Computed values

Compound, System, Theory, Remark, Result
"one Si atom on freestanding graphene perforated by a six-carbon, single-hexagon pore", -, HSE06-D3(BJ) on r²SCAN+rVV10 geometries, "r2SCAN+rVV10 missed the one such barrier measured; the top is no saddle, but the path's highest minimum; partly strain, at r2SCAN+rVV10's lattice constant", energy relative to the free atom (at the transition state for passing through) -7.22 eV; energy relative to an adatom on the pristine sheet (at the transition state for passing through) -6.68 eV
amorphous In-Ga-Zn oxide (In:Ga:Zn = 5:1:3), "O atom (bonded to 3 In; 3.80 Å from the defect) at an O vacancy with one H 3.0 Å away (charge -1; as H on metal; the missing O was bonded to 1 Ga and 2 Zn; the metals nearest to the vacant site are Ga at 1.6 Å, Zn at 1.7 Å, Zn at 2.0 Å, Zn at 3.0 Å and Zn at 3.2 Å)", DFT (r2SCAN), "such values missed their lab check; a learned potential made the glass; it may ionize in a larger cell; metals trap two of the electrons, and in HSE06 such forms are almost never as stable as charge +1", quadrupole coupling C_Q of ¹⁷O 4.95 MHz; field-gradient asymmetry η 0.22
reaction Hf(NH2)CpCl2* → HfCpCl2* + NH2* on Hf/N-terminated HfN(100), -, r²SCAN+rVV10//rev-vdW-DF2, this method puts whole depositions too far uphill, reaction energy (each species adsorbed separately) 0.68 eV
hydrogenated amorphous SiC with 42 atomic percent hydrogen (simulated as Si40C44H60), "reaction Si-C + HBr → Si-Br + H-C of one molecule with one Si-C bond, at one 1.9 Å bond picked for a low transition state, with the attacked Si bonded to 4 C, and the leaving C to 4 Si at angles of 84°, 104° and 136° to the bond, at the transition state", r²SCAN+rVV10, the glass is a bond-switching model; the highest of 2 saddles, Bader charge of the attacked Si 2.63 e; Bader charge of the leaving C -2.07 e; Bader charge of the molecule's Br -0.64 e; Bader charge of the transferred H -0.01 e
Ir(acac)3 adsorbed on Ir(111) precovered with 3.7 CO per nm², "1.61 nm² cell, acac: acetylacetonate", rev-vdW-DF2, -, net Bader charge on the adsorbate -0.30 e; work function change on adsorption -1.71 eV; highest harmonic wavenumber of the adsorbate 3114 cm-1
water-induced Ti–N bond breaking at an oxidized titanium nitride surface under aqueous conditions (cluster model: Ti(OH)3-NHTi(OH)3), hydrolytic cleavage in neat water with 3 additional explicit waters, ωB97M-V/C-PCM//B3LYP-D4, "this method missed its lab check; the change with temperature is unreliable; the metal has fewer neighbors than in many solids, so may react far more easily than its film; the metal may hold too few waters; ωB97M-V's barriers on metals are below measured ones; forms with a further bridge, which can be much lower, were left out", "log10 of the Eyring rate per bond in s⁻¹ (80 °C, in pure water) 11.9; log10 of the Eyring rate per bond in s⁻¹ (160 °C, in pure water) 12.5"
aqueous-phase reaction of HF plus H3O⁺ with the hafnium silicate model cluster Hf(OSiH3)2(OH)–OSiH3 that breaks the Hf–O bond, "3 further explicit waters, etchant at 1 mol/L, its parts already together, a second alternative to the lowest path found, a path on which the metal first binds the new group", r²SCAN-D4/SMD//B3LYP-D4, "this method missed its lab check; the metal has fewer neighbors than in many solids, so may react far more easily than its film; the metal may hold too few waters; ωB97M-V's barriers on metals are below measured ones; forms with a further bridge, which can be much lower, were left out", Gibbs energy barrier at 25 °C (largest rise from the reactants or any minimum reached first) 37.0 kJ/mol
a single Al adatom on Au(111) under 3% of biaxial tension, -, transition-state theory on PBEsol with r²SCAN+rVV10's prefactor, "not checked against measurements; the adatom is metastable, as it's lower once it enters or rearranges the surface; the prefactor is assumed, and may be tenfold off; only a scale, as the barrier is under 3 kT", rate per path of exchange with a surface atom (400 °C) 5.1e+11 s⁻¹